First-principles data

- LiAlSi7As2 [P3m1]: DFT-r2SCAN elastic shear modulus 40 GPa, elastic modulus 100 GPa
- CdZnInOF₅ [P2₁/c]: DFT-HSE06 calculated energy band gap 3.20 eV
- TaReMnB₂ [P4/mbm]: DFT-r2SCAN transport spin polarisation Pt (negative for minority spin) 0.00 %, lowest Drude plasma frequency in any crystal direction 1.72 eV, free-carrier plasma frequency along the direction where it is highest 2.83 eV, ρ × λ 24.7 10⁻¹⁶ Ω m², ρ0λ along the optimal transport axis 20.0 10⁻¹⁶ Ω m², ρλ figure of merit along the least favorable axis 45.7 10⁻¹⁶ Ω m²
- ordered Ba₀.₅Sr₀.₅ZrSe₀.₅S₂.₅ [Pmc2₁]: DFT-HSE06 calculated energy band gap 1.81 eV